Computed values

r2SCAN+rVV10 run on Si0.5Ge0.5(100)-p(2×2) (clean, asymmetric-dimer model), surface Si atom (bonded to Si and 2 Ge, and to F of the adsorbate; 0.5 Å below the adsorbate-free surface's top heavy atom; one of 2 alike) beside reacted WF6 (split into F5W (on Ge and Si) and F (on Si)), adsorbed at a surface density of 0.82 × 10¹⁴ per cm² (remark: one random arrangement of the alloy; other products may be lower) finished: bond length d(Si-Si) = 2.36 Å, d_min(Si–Ge) = 2.41 Å, longest Si–Ge bond length = 2.46 Å, Si(surface)-F(adsorbate) bond distance = 1.61 Å
HSE06-D3(BJ)//r2SCAN+rVV10 run on otherwise clean InP(001)-2×4 with mixed dimers, reaction AsH2C(CH3)3(g) + Cl* → AsHC(CH3)3* + HCl(g) (exchange with a surface group; the molecule's H atom bonds to the surface group's Cl atom, and the rest of the molecule stays on the surface) at a surface In atom, one P neighbour carrying H, 2.77 nm² slab cell (remark: not checked against measurements) finished: reactant Ead (negative for exothermic adsorption) = -1.14 eV, reaction energy with reactants and products at infinite separation = 0.78 eV, reaction energy from isolated reactants to adsorbed products (before desorption) = 0.55 eV, ΔE_des (gaseous product) = 0.23 eV
r2SCAN+rVV10 run on wurtzite-type Ga0.67Sc0.33N(0001) capacitor with C-terminated TaC(111) electrodes at zero bias, 8-cation-plane alloy film, zigzag-chain minority-cation order, TaC (rock salt) strained to match, abrupt contacts, single-domain state, planes indexed from the contact P points away from (remark: not checked against measurements) finished: mean cation Bader charge q_Bader in cation plane 7 = 1.69 e, mean cation Bader charge q_Bader in cation plane 8 = 1.66 e
r2SCAN + Landauer transport run on F solute at the (20-21)[1-210] STGB in hcp Ru, on Ru sites, solute coverage 1.39 atoms/nm² (remark: this method missed its lab check on pure metals' clean boundaries; may not be converged) finished: change in specific resistance relative to the clean grain boundary = 0.073 fΩ m², specific resistance = 0.539 fΩ m², mean electron reflectivity = 44.7 %, Landauer–Büttiker conductance per unit area = 0.8300 ×10¹⁵ S/m²
r2SCAN+rVV10 run on rutile TiO2 with 1 W for Ti and 2 N for O in 16 formula units, lowest arrangement found, stress-free, space group Fmm2, the ideal rutile cell's axes a ≤ b (remark: not checked against measurements) finished: lattice parameter a = 4.600 Å, lattice parameter b = 4.600 Å, unit-cell dimension c = 2.960 Å, Vf.u. = 31.32 Å3, largest absolute difference between a cell angle and 90° = 0.2 degrees
harmonic transition-state theory on rev-vdW-DF2 run on scission of surface-bound Co(CO)2(NO) into surface-bound Co(CO)(NO) and CO on the Al/Co termination of CoAl(110) (remark: this method missed its lab check on barriers; a ligand is bound by another atom than usual) finished: log10 of the backward rate constant in site⁻¹ s⁻¹ at 300 °C and unit coverages = 6.7
r2SCAN+rVV10 run on layered hexagonal (held flat) AlN with Zn on 16.7% of the cation sites and Si on 16.7% of the cation sites, clamped to the wurtzite phase's (0001) plane at +3% biaxial strain, one quasi-random Al32Zn8Si8N48 cell finished: effective coordination of N atoms = 3.7, mean bond length around N = 1.867 Å
r2SCAN run on amorphous In-Ga-Zn oxide (In:Ga:Zn = 1:1:4), Zn atom (with a share of the trapped electrons; neighbours O at 1.96 and 1.97 Å; nearest metal Zn at 2.42 Å; 1.66 Å from the defect) at an O vacancy with one H 4.2 Å away (charge -1; as H on metal; the missing O was bonded to 4 Zn; the metals nearest to the vacant site are Zn at 1.5 Å, Zn at 1.7 Å, In at 2.1 Å, Zn at 2.7 Å and Zn at 3.3 Å) (remark: such values missed their lab check; a learned potential made the glass; it may ionize in a larger cell; metals trap two of the electrons, and in HSE06 such forms are almost never as stable as charge +1) finished: C_Q (e²qQ/h) of ⁶⁷Zn = 38.0 MHz, electric-field-gradient (EFG) asymmetry η = 0.30